Simulation summary

formula  functional  remark  result
one Ru atom on a free-standing octahedral (1T) PtSe2 monolayer missing one Se atom from its upper face  RPBE on r²SCAN+rVV10 geometries  not checked against measurements; the top is a crossing of two electronic states  barrier to pass through the sheet from where it lands (from above) 2.23 eV
one Ta atom on free-standing monolayer 1H-WS2 with one W vacancy  r²SCAN+rVV10  not checked against measurements; the atom falls into the opening, which then holds it; leaving the opening costs more  barrier to pass through the sheet from where it lands 0.00 eV
single Ru atom on freestanding pristine monolayer 1H-WSe2  rev-vdW-DF2 on r²SCAN+rVV10 geometries  not checked against measurements; assumes that the spin changes freely  barrier to pass through the sheet from where it lands 1.25 eV
Mn single atom + 2 V_S2 (adjacent columns) in free-standing 1H-WS2 monolayer  rev-vdW-DF2 on r²SCAN+rVV10 geometries  not checked against measurements; assumes that the spin changes freely  barrier to pass through the sheet from where it lands 2.08 eV
one Sn atom on free-standing monolayer 1H-MoSe2 with a vacancy of one Mo and three of its Se neighbours (cut from the upper face)  rev-vdW-DF2 on r²SCAN+rVV10 geometries  not checked against measurements; the top is a crossing of two electronic states; assumes that the spin changes freely; leaving the opening costs more  barrier to pass through the sheet from where it lands (from above) 0.41 eV; barrier to pass through the sheet from where it lands (from below) 0.57 eV
one Ti atom on free-standing pristine monolayer 1H-MoS2  rev-vdW-DF2 on r²SCAN+rVV10 geometries  not checked against measurements; assumes that the spin changes freely  barrier to pass through the sheet from where it lands 2.09 eV
single Ga atom on freestanding 1H-WS2 monolayer with one S vacancy in the top S layer  r²SCAN+rVV10  not checked against measurements  barrier to pass through the sheet from where it lands (from above) 5.59 eV; barrier to pass through the sheet from where it lands (from below) 5.07 eV
one Cu atom on free-standing graphene with a single C vacancy  RPBE on r²SCAN+rVV10 geometries  not checked against measurements; leaving the opening costs more  barrier to pass through the sheet from where it lands 1.19 eV
one W atom on free-standing graphene with a four-atom hole (one C and its three neighbours)  r²SCAN+rVV10  not checked against measurements; the atom falls into the opening, which then holds it; a hop in from further out wasn't calculated; leaving the opening costs more  barrier to pass through the sheet from where it lands 0.00 eV
one Au atom on free-standing graphene with a divacancy rebuilt as three pentagons and three heptagons  rev-vdW-DF2 on r²SCAN+rVV10 geometries  not checked against measurements  barrier to pass through the sheet from where it lands 4.83 eV
one Ir atom on free-standing monolayer 1H-MoS2 with O in place of one S of the upper face  r²SCAN+rVV10  not checked against measurements  barrier to pass through the sheet from where it lands (from above) 2.28 eV; barrier to pass through the sheet from where it lands (from below) 2.87 eV
single Mn atom on free-standing pristine h-BN monolayer  HSE06+rVV10 on r²SCAN+rVV10 geometries  not checked against measurements; assumes that the spin changes freely  barrier to pass through the sheet from where it lands 7.31 eV